First-principles data

Crystal & Symmetry & System & lab value & Theory & Net magnetic moment [μB per atom] \\
\hline
CrCo7 & P4/mmm & (001) biaxial strain, ε = -3% & - & TASK & 1.84 \\
iron monoboride (FeB) & Cmcm & uniaxial strain ∥ [010]: +1% & unstrained FeB (Pnma): saturation moment per atom = 0.56 μB (extrapolated to 0 K) & r2SCAN-L & 0.72 \\
MnPtPd2 & P4/mmm & - & - & LDA & 1.01 \\
Cs2KTiF6 & Fm-3m & (111) biaxial strain, ε = -0.75% & - & PBEsol & 0.10 \\
FePt7Si2 & I4/mmm & - & - & PBEsol & 0.42 \\
Pt5Ni3 & P4/mmm & FM state & - & PBEsol & 0.47 \\
MoNi9As2 & P4/mmm & cell parameters taken from MoNi9Sb2 & - & PBEsol & 0.09 \\
MnFe5GeGa & Amm2 & +1% uniaxial strain along [010] & - & r²SCAN & 1.78 \\